Task: estimate the r²SCAN result for the (2 1 1) face of B2 TcTi.
Answer: work function 4.0 eV

Q: What does PBEsol give for the (10-10) face of Mn2GeC in P63/mmc, no. 194?
A: The work function is 4.5 eV.

Task: estimate the r²SCAN result for the (0 1 1) face of Cr2GeN in Cmcm, no. 63.
Answer: work function 4.1 eV

Q: What does r²SCAN give for the (1 1 0) face of TcHfSb in F-43m, no. 216?
A: The work function is 3.9 eV.

Task: estimate the r²SCAN result for the (1 1 2) face of Sn2Fe in I4/mcm, no. 140.
Answer: work function 4.2 eV

Q: What does PBEsol give for the (2 0 1) face of Ni2CuCa3N3 in Cccm, no. 66?
A: The work function is 3.2 eV.

Q: What does r²SCAN give for the (01-15) surface of Mn3Pd in R-3m?
A: The work function is 3.8 eV.

Q: What does r²SCAN give for the (001) surface of NiTi3N4 in P21/m?
A: The work function is 4.2 eV.

Task: estimate the r²SCAN result for the (1 0 1) face of NdC2O6 in C2/c, no. 15.
Answer: work function 5.4 eV

Task: estimate the r²SCAN result for the (110) surface of LiTaNb2N4 in Pnnm.
Answer: work function 3.1 eV

Task: estimate the r²SCAN result for the (11-20) face of GaMn4Ge in P-6m2, no. 187.
Answer: work function 4.3 eV

Task: estimate the PBEsol result for the (114) surface of MgNi3Pd4 in P4/mmm.
Answer: work function 4.9 eV

Q: What does r²SCAN give for the (10-10) face of Fe3VScLu in P63mc, no. 186?
A: The work function is 3.3 eV.

Q: What does r²SCAN give for the (1 1 0) face of CuPtTa in Imm2, no. 44?
A: The work function is 4.9 eV.

Task: estimate the r²SCAN result for the (1 0 5) face of Fe2BaGe2 in I4/mmm, no. 139.
Answer: work function 3.1 eV

Task: estimate the r²SCAN result for the (1 1 0) face of PdCoFe2 in Fm-3m, no. 225.
Answer: work function 4.7 eV

Q: What does PBEsol give for the (10-10) face of Ni6FeB3 in P63mc, no. 186?
A: The work function is 5.0 eV.

Q: What does r²SCAN give for the (103) surface of Fe6CoPt2 in I4/mmm?
A: The work function is 4.2 eV.

Q: What does r²SCAN give for the (1 1 2) face of Hf3Se in Cmcm, no. 63?
A: The work function is 3.9 eV.

Task: estimate the r²SCAN+rVV10 result for the (0001) surface of TiNb3Te6 in P6322.
Answer: work function 3.3 eV

Task: estimate the r²SCAN result for the (10-10) face of Ni6Si2B in P-62m, no. 189 (non-spin-polarized).
Answer: work function 5.0 eV

Task: estimate the r²SCAN result for the (1 3 0) face of Ti4N in Cmmm, no. 65.
Answer: work function 3.8 eV

Q: What does r²SCAN give for the (0 1 1) face of Zr3N in Pnma, no. 62?
A: The work function is 3.2 eV.

Task: estimate the r²SCAN result for the (1 3 0) face of hollandite Ru4KO8.
Answer: work function 5.1 eV